DFT results

cubic BAs (F-43m); GW (G0W0 from HSE06); computed energy gap: 2.09 eV [experimental value: band gap 1.81 eV (cubic)]